First-principles data

Formula; Space group; Method; Calculated least direct gap [eV]
CaBi3Ge3As5O24; P3; HSE06 hybrid DFT; 4.09